Simulation summary

| crystal | symmetry | case | theory | remark | result |
|---|---|---|---|---|---|
| Ag3 Al1 Cu4 | Pmm2 | - | PET-OMat-S (machine-learned potential) | - | atomic volume 14.4 Å³ per atom |
| Ge1 Ni3 Pd1 Si3 | R3 | +2% axial strain along [11-20] at fixed cross-section | GGA-PBEsol | - | calculated band-gap energy 0.00 eV |
| O2 Sn1 Zn1 | Imma | - | GW (G₀W₀@r2SCAN) | - | calculated band-gap energy 2.29 eV |
| Ag1 Cd2 Ga1 S4 | Pmn2_1 | -3.6% axial strain along [001] at fixed cross-section | GGA-PBEsol | - | conduction-band effective mass 0.13 m₀ |
| Br2 Mn1 | C2/m | - | r2SCAN+rVV10 | doubtful | conduction-band effective mass 1.66 m₀ |
| Cs1 Rh1 S2 | R3m | - | GGA-PBEsol | without LO-TO splitting | highest-frequency Γ mode without LO–TO splitting 322 cm^-1 |
| FePt2Pd6 | C2/m | +4.5% shear strain between [001] and [010] | PBEsol+SOC | - | density of electronic states g(E) within roughly 0.2 eV on either side of the Fermi level 1.092 states/eV per atom; maximum local spin moment 3.256 μ_B; maximum absolute m_orb over all atomic sites 0.057 μ_B |
| Mg2 Pb5 Se2 Te5 | R3m | +1% biaxial strain parallel to (0001) | GFN1-xTB (tight binding) | - | atomic volume 26.6 Å³ per atom |